In-Zn-O in the amorphous phase (In:Zn at. ratio 1:5), O atom (bonded to 4 Zn; 3.79 Å from the defect) at an O vacancy holding two H (charge 0; as two H on metals; the missing O was bonded to 2 In and 2 Zn; nearest metals Zn at 2.1 Å, Zn at 2.1 Å, In at 2.2 Å, In at 2.8 Å and Zn at 3.2 Å); LAK on r²SCAN geometries (remark: such values missed their lab check; a learned potential made the glass); nuclear quadrupole coupling constant C_Q of ¹⁷O -1.71 MHz
amorphous InGaZnO_x (In/Ga/Zn molar ratio 2/1/3), O atom (bonded to 2 In, 1 Ga and 1 Zn; 3.24 Å from the defect) at interstitial H (charge -1; as a hydroxyl; nearest metals Zn at 2.4 Å, Ga at 2.5 Å, Ga at 2.5 Å, Ga at 2.6 Å and Zn at 3.3 Å); HSE06 on r²SCAN geometries (remark: such values missed their lab check; a learned potential made the glass; metals trap two of the electrons, and in HSE06 such forms are almost never as stable as charge +1; includes a lasting rearrangement of the glass); nuclear quadrupole coupling constant C_Q of ¹⁷O -4.44 MHz
amorphous In-Ga-Zn oxide (In:Ga:Zn = 1:2:1), O atom (bonded to 2 Ga and 1 Zn; 2.82 Å from the defect) at an O vacancy holding one H (charge +1; as H on metal; the missing O was bonded to 1 In, 1 Ga and 1 Zn; nearest metals Ga at 1.8 Å, Zn at 2.3 Å, In at 2.6 Å, Ga at 3.2 Å and Zn at 3.3 Å); LAK on r²SCAN geometries (remark: such values missed their lab check; a learned potential made the glass; the sign means little, as η is near 1); nuclear quadrupole coupling constant C_Q of ¹⁷O -3.77 MHz
In-Ga-O in the amorphous phase (In:Ga at. ratio 3:1), O atom (bonded to 2 In and 1 Ga; 2.73 Å from the defect) at interstitial H (charge -1; as H on metal; nearest metals Ga at 1.7 Å, In at 2.3 Å, Ga at 2.9 Å, Ga at 3.2 Å and In at 3.3 Å); HSE06 on r²SCAN geometries (remark: such values missed their lab check; a learned potential made the glass; usually not the lowest form at this charge); nuclear quadrupole coupling constant C_Q of ¹⁷O 5.43 MHz
In-Ga-O in the amorphous phase (In:Ga at. ratio 1:5), O atom (bonded to 1 In and 2 Ga; 3.45 Å from the defect) at an O vacancy (charge +2; the missing O was bonded to 3 Ga; nearest metals Ga at 2.1 Å, Ga at 2.5 Å, Ga at 2.8 Å, Ga at 3.1 Å and Ga at 3.2 Å); HSE06 on r²SCAN geometries (remark: such values missed their lab check; a learned potential made the glass; the sign means little, as η is near 1); nuclear quadrupole coupling constant C_Q of ¹⁷O 5.55 MHz
Ga-Zn-O in the amorphous phase (Ga:Zn at. ratio 1:1), O atom (bonded to 1 Ga and 2 Zn; 3.65 Å from the defect) at interstitial H (charge +1; as a hydroxyl; nearest metals Zn at 2.3 Å, Ga at 2.6 Å, Ga at 2.6 Å, Zn at 2.6 Å and Zn at 2.7 Å); HSE06 on r²SCAN geometries (remark: such values missed their lab check; a learned potential made the glass); nuclear quadrupole coupling constant C_Q of ¹⁷O 4.97 MHz
In-Ga-O in the amorphous phase (In:Ga at. ratio 2:1), O atom (bonded to 3 In and 1 Ga; 2.44 Å from the defect) at interstitial H (charge -1; as H on metal; nearest metals In at 1.9 Å, In at 1.9 Å, Ga at 2.6 Å, In at 3.2 Å and Ga at 3.3 Å); r²SCAN (remark: such values missed their lab check; a learned potential made the glass; usually not the lowest form at this charge; includes a lasting rearrangement of the glass); nuclear quadrupole coupling constant C_Q of ¹⁷O 1.85 MHz; electric-field-gradient (EFG) asymmetry η 0.79
In-Zn-O in the amorphous phase (In:Zn at. ratio 5:1), O atom (bonded to 3 In and 1 Zn; 1.92 Å from the defect) at an O vacancy (charge +2; the missing O was bonded to 4 In; nearest metals In at 1.8 Å, In at 2.4 Å, In at 2.9 Å, In at 3.0 Å and Zn at 3.2 Å); r²SCAN (remark: such values missed their lab check; a learned potential made the glass); nuclear quadrupole coupling constant C_Q of ¹⁷O 3.14 MHz; electric-field-gradient (EFG) asymmetry η 0.58
amorphous Ga-Zn oxide (Ga:Zn = 1:5), O atom (bonded to 4 Zn; 2.45 Å from the defect) at interstitial H (charge -1; as a hydroxyl; nearest metals Zn at 2.3 Å, Zn at 2.3 Å, Ga at 2.4 Å, Zn at 2.4 Å and Zn at 2.6 Å); r²SCAN (remark: such values missed their lab check; a learned potential made the glass; it may ionize in a larger cell; metals trap two of the electrons, and in HSE06 such forms are almost never as stable as charge +1); nuclear quadrupole coupling constant C_Q of ¹⁷O -1.86 MHz; electric-field-gradient (EFG) asymmetry η 0.84
amorphous In-Ga-Zn oxide (In:Ga:Zn = 1:3:6), O atom (bonded to 1 Ga and 3 Zn; 2.70 Å from the defect) at an O vacancy holding one H (charge +1; as H on metal; the missing O was bonded to 1 Ga and 3 Zn; nearest metals Ga at 1.7 Å, Zn at 2.0 Å, Zn at 2.1 Å, Zn at 2.6 Å and Zn at 3.4 Å); LAK on r²SCAN geometries (remark: such values missed their lab check; a learned potential made the glass; the sign means little, as η is near 1); nuclear quadrupole coupling constant C_Q of ¹⁷O -2.19 MHz
amorphous In-Ga-Zn oxide (In:Ga:Zn = 1:4:1), O atom (bonded to 1 In, 1 Ga and 1 Zn; 3.96 Å from the defect) at interstitial H (charge +1; as a hydroxyl; nearest metals Ga at 2.4 Å, Zn at 2.5 Å, In at 2.6 Å, In at 2.8 Å and Zn at 3.4 Å); LAK on r²SCAN geometries (remark: such values missed their lab check; a learned potential made the glass); nuclear quadrupole coupling constant C_Q of ¹⁷O 5.28 MHz
amorphous In-Zn oxide (In:Zn = 1:1), O atom (neighbours Zn at 1.89 Å (which has 3 O), Zn at 1.99 Å (4 O), Zn at 2.10 Å (6 O), In at 2.19 Å (6 O); 2.65 Å from the defect) at an O vacancy (charge 0; the missing O was bonded to 1 In and 3 Zn; nearest metals In at 1.9 Å, Zn at 2.0 Å, Zn at 2.3 Å, Zn at 2.4 Å and In at 2.9 Å); HSE06 on r²SCAN geometries (remark: such values missed their lab check; a learned potential made the glass; it may ionize in a larger cell; the sign means little, as η is near 1); nuclear quadrupole coupling constant C_Q of ¹⁷O 2.93 MHz; electric-field-gradient (EFG) asymmetry η 0.94
amorphous InGaZnO_x (In/Ga/Zn molar ratio 3/1/1), O atom (bonded to 2 In and 1 Zn; 2.35 Å from the defect) at an O vacancy holding one H (charge -1; as H on metal; the missing O was bonded to 2 In and 2 Zn; nearest metals Zn at 1.7 Å, In at 2.2 Å, Zn at 2.3 Å, In at 2.6 Å and Zn at 3.7 Å); r²SCAN (remark: such values missed their lab check; a learned potential made the glass; it may ionize in a larger cell; metals trap two of the electrons, and in HSE06 such forms are almost never as stable as charge +1); nuclear quadrupole coupling constant C_Q of ¹⁷O 5.38 MHz; electric-field-gradient (EFG) asymmetry η 0.40
amorphous InGaZnO4 quenched at 3 K/ps, O atom (bonded to 2 Ga and 1 Zn; 2.67 Å from the defect) at an O vacancy with one H 2.2 Å away (charge -1; as H on metal; the missing O was bonded to 2 Ga and 1 Zn; the metals nearest to the vacant site are Ga at 1.6 Å, Ga at 1.6 Å, Zn at 2.1 Å, Ga at 3.2 Å and Zn at 3.4 Å); LAK on r²SCAN geometries (remark: such values missed their lab check; a learned potential made the glass; metals trap two of the electrons, and in HSE06 such forms are almost never as stable as charge +1); nuclear quadrupole coupling constant C_Q of ¹⁷O 4.98 MHz
Ga-Zn-O in the amorphous phase (Ga:Zn at. ratio 1:2), O atom (bonded to 1 Ga and 3 Zn; 3.36 Å from the defect) at an O vacancy holding one H (charge -1; as H on metal; the missing O was bonded to 1 Ga and 3 Zn; nearest metals Zn at 1.7 Å, Ga at 1.9 Å, Zn at 1.9 Å, Zn at 2.0 Å and Zn at 3.5 Å); r²SCAN (remark: such values missed their lab check; a learned potential made the glass; it may ionize in a larger cell; metals trap two of the electrons, and in HSE06 such forms are almost never as stable as charge +1); nuclear quadrupole coupling constant C_Q of ¹⁷O -2.32 MHz; electric-field-gradient (EFG) asymmetry η 0.88
In-Ga-O in the amorphous phase (In:Ga at. ratio 1:2), O atom (bonded to 1 In and 2 Ga; 1.82 Å from the defect) at interstitial H (charge -1; as a hydroxyl; nearest metals Ga at 2.4 Å, Ga at 2.6 Å, In at 2.6 Å, Ga at 2.7 Å and In at 3.0 Å); LAK on r²SCAN geometries (remark: such values missed their lab check; a learned potential made the glass; metals trap two of the electrons, and in HSE06 such forms are almost never as stable as charge +1); nuclear quadrupole coupling constant C_Q of ¹⁷O 3.09 MHz
amorphous InGaZnO_x (In/Ga/Zn molar ratio 2/3/1), O atom (bonded to 1 Ga and 2 Zn; 2.87 Å from the defect) at an O vacancy (charge +2; the missing O was bonded to 2 In and 2 Zn; nearest metals In at 1.8 Å, Zn at 2.0 Å, Zn at 2.3 Å, In at 3.0 Å and Ga at 3.3 Å); LAK on r²SCAN geometries (remark: such values missed their lab check; a learned potential made the glass); nuclear quadrupole coupling constant C_Q of ¹⁷O 4.30 MHz
amorphous InGaZnO_x (In/Ga/Zn molar ratio 1/1/2), O atom (neighbours Ga at 1.86 Å (which has 4 O), In at 2.09 Å (5 O), In at 2.19 Å (6 O); 2.49 Å from the defect) at interstitial H (charge -1; as H on metal; nearest metals Zn at 1.6 Å, In at 1.9 Å, Ga at 2.5 Å, Ga at 3.0 Å and Ga at 3.4 Å); r²SCAN (remark: such values missed their lab check; a learned potential made the glass; usually not the lowest form at this charge; includes a lasting rearrangement of the glass); nuclear quadrupole coupling constant C_Q of ¹⁷O 5.03 MHz; electric-field-gradient (EFG) asymmetry η 0.36
amorphous InGaZnO_x (In/Ga/Zn molar ratio 3/1/2), O atom (bonded to 3 In and 1 Zn; 3.64 Å from the defect) at an O vacancy (charge +2; the missing O was bonded to 1 In, 1 Ga and 1 Zn; nearest metals Zn at 1.8 Å, Ga at 2.0 Å, In at 2.6 Å, In at 3.3 Å and In at 3.4 Å); HSE06 on r²SCAN geometries (remark: such values missed their lab check; a learned potential made the glass; the structure isn't a minimum in HSE06); nuclear quadrupole coupling constant C_Q of ¹⁷O 1.92 MHz
amorphous InGaZnO_x (In/Ga/Zn molar ratio 1/1/4), O atom (bonded to 4 Zn; 2.82 Å from the defect) at an O vacancy (charge 0; the missing O was bonded to 1 In, 1 Ga and 2 Zn; nearest metals Ga at 1.6 Å, Zn at 1.7 Å, In at 2.1 Å, Zn at 2.6 Å and Ga at 3.3 Å); HSE06 on r²SCAN geometries (remark: such values missed their lab check; a learned potential made the glass); nuclear quadrupole coupling constant C_Q of ¹⁷O 2.85 MHz
amorphous In-Zn oxide (In:Zn = 1:2), O atom (bonded to 1 In and 3 Zn at 1.97 to 2.16 Å) (the higher in coupling of 2 such), defect-free, quenched sample 4; r²SCAN (remark: such values missed their lab check; a learned potential made the glass); nuclear quadrupole coupling constant C_Q of ¹⁷O -2.43 MHz; electric-field-gradient (EFG) asymmetry η 0.70
In-Zn-O in the amorphous phase (In:Zn at. ratio 2:1), O atom (bonded to 4 In; 3.75 Å from the defect) at an O vacancy (charge +2; the missing O was bonded to 3 In; nearest metals In at 2.0 Å, In at 2.0 Å, In at 2.2 Å, In at 3.4 Å and In at 3.4 Å); r²SCAN (remark: such values missed their lab check; a learned potential made the glass; the sign means little, as η is near 1); nuclear quadrupole coupling constant C_Q of ¹⁷O 2.38 MHz; electric-field-gradient (EFG) asymmetry η 0.98
amorphous InGaZnO_x (In/Ga/Zn molar ratio 1/3/2), O atom (bonded to 2 Ga and 2 Zn; to 1 Ga and 2 Zn without the defect; 2.39 Å from the defect) at an O vacancy holding two H (charge 0; as two H on metals; the missing O was bonded to 1 Ga and 3 Zn; nearest metals Zn at 1.7 Å, Zn at 2.0 Å, Ga at 2.3 Å, Zn at 2.9 Å and Ga at 3.2 Å); r²SCAN (remark: such values missed their lab check; a learned potential made the glass); nuclear quadrupole coupling constant C_Q of ¹⁷O -1.40 MHz; electric-field-gradient (EFG) asymmetry η 0.33
amorphous In-Ga-Zn oxide (In:Ga:Zn = 4:2:3), O atom (bonded to 2 In and 2 Zn; 2.62 Å from the defect) at an O vacancy with one H 3.5 Å away (charge -1; as H on metal; the missing O was bonded to 3 In and 1 Zn; the metals nearest to the vacant site are In at 1.9 Å, In at 2.2 Å, In at 2.2 Å, In at 2.4 Å and Zn at 2.9 Å); r²SCAN (remark: such values missed their lab check; a learned potential made the glass; it may ionize in a larger cell; metals trap two of the electrons, and in HSE06 such forms are almost never as stable as charge +1); nuclear quadrupole coupling constant C_Q of ¹⁷O 2.94 MHz; electric-field-gradient (EFG) asymmetry η 0.80
Ga-Zn-O in the amorphous phase (Ga:Zn at. ratio 2:1), O atom (bonded to 1 Ga and 2 Zn at 1.82 to 1.92 Å), undefected host, quenched structure no. 4; r²SCAN (remark: such values missed their lab check; a learned potential made the glass; the sign means little, as η is near 1); nuclear quadrupole coupling constant C_Q of ¹⁷O 4.06 MHz; electric-field-gradient (EFG) asymmetry η 0.98
amorphous In-Zn oxide (In:Zn = 1:3), O atom (bonded to 1 In and 4 Zn at 2.02 to 2.19 Å), defect-free, quenched sample 5; r²SCAN (remark: such values missed their lab check; a learned potential made the glass); nuclear quadrupole coupling constant C_Q of ¹⁷O -3.02 MHz; electric-field-gradient (EFG) asymmetry η 0.24
amorphous Ga-Zn oxide (Ga:Zn = 5:1), O atom (bonded to 3 Ga at 1.89 to 1.96 Å) (the lower in coupling of 2 such), defect-free, quenched sample 4; r²SCAN (remark: such values missed their lab check; a learned potential made the glass); nuclear quadrupole coupling constant C_Q of ¹⁷O 4.07 MHz; electric-field-gradient (EFG) asymmetry η 0.12
non-crystalline Ga2O3, O atom (bonded to 3 Ga; 2.45 Å from the defect) (the lower in coupling of 2 such) at an O vacancy holding two H (charge 0; as two H on metals; the missing O was bonded to 3 Ga; nearest metals Ga at 1.9 Å, Ga at 2.2 Å, Ga at 2.6 Å, Ga at 2.7 Å and Ga at 2.9 Å); HSE06 on r²SCAN geometries (remark: such values missed their lab check; a learned potential made the glass); nuclear quadrupole coupling constant C_Q of ¹⁷O 5.24 MHz
non-crystalline In2O3, O atom (bonded to 4 In at 2.13 to 2.21 Å), undefected host, quenched structure no. 7; HSE06 on r²SCAN geometries (remark: such values missed their lab check; a learned potential made the glass); nuclear quadrupole coupling constant C_Q of ¹⁷O -1.13 MHz